Simulation summary

Compound & Symmetry & Theory & Remark & Result \\
\hline
CoNi2Si3 & P21/m & r²SCAN & - & mean Ni–neighbor distance (6 nearest neighbors) 2.359 angstrom \\
MnNiO7V2 & #5 & r²SCAN & not the ground state & mean Ni–neighbor distance (6 nearest neighbors) 2.052 angstrom; mean Mn–neighbor distance (6 nearest neighbors) 2.168 angstrom \\